Simulation summary

CuIn4AlTe8 (space group P-42m)
functional: mBEEF
remark: doubtful
mean electron mass: 0.13 m_e

Sn2MgBeP4 (space group No. 121)
functional: r²SCAN
mean electron mass: 0.17 m_e